LaYH6O6 (P-6); SevenNet-0 (machine-learned potential) (remark: doubtful: the cell and its end members may not have kept one structure); enthalpy of mixing ΔH_mix from the P63/m end members YH3O3 and LaH3O3: 8.768 meV/atom